First-principles data

## Bi2SeS2 (space group C2/m)
r2SCAN+D4 results
heat of formation: -0.41 eV atom⁻¹

## Li8Ba3Ca3Si4N12 (space group C2/m)
DD-r2SCANH with spin-orbit coupling results
energy by which the lowest direct gap exceeds the band gap with the DD-r2SCANH functional: 0.20 eV

## PaCuC (space group P42/mmc), no spin
DFT (r2SCAN) results
heat of formation: -0.07 eV atom⁻¹

## Re2Au4Al2Si (space group I4/mmm)
DFT (r2SCAN) results
calculated band-gap energy: 0.00 eV

## NiBi3 (space group Pnma)
DFT (r2SCAN) results
incompressibility: 22 GPa

## Cs2SrSnO4 (space group I-4)
hybrid DFT (HSE06) results
magnetic moment per atom: 0.00 μB per atom

## YMnFeO4 (space group C2/m)
DFT (r2SCAN) results
heat of formation: -2.55 eV atom⁻¹

## AgSbO3 (space group R-3c), (10-11) surface, slab: large
the study of adsorption in HSE06+D4 (starting from r2SCAN's structures) results
OH adsorption energy (HSE06+D4): 0.49 eV